optB88-vdW predicts that P substituting for O (site 7 of 7) in CsHS2O7 (P-1) (1 in 28) has a total spin magnetic moment of the cell of 1.001 Bohr magnetons and a largest atomic spin magnetic moment of 0.392 Bohr magnetons. DFT-LDA gives LaAgMoWO$_{8}$ (I-4) (remark: doubtful: it includes the strain energy of another functional's geometry) a mixing energy relative to LaAgMo$_{2}$O$_{8}$ and LaAgW$_{2}$O$_{8}$ in the I-4 structure of -0.733 meV/atom. r2SCAN meta-GGA gives Ti2Pt9In (P4/mmm) a lattice constant a of 3.949 Å and a unit-cell edge length c of 11.86 Å. r2SCAN meta-GGA predicts that Tl2Fe3S4 (C2/m) has a lattice constant a of 11.58 Å, a b lattice parameter of 12.96 Å and a unit-cell edge length c of 5.127 Å.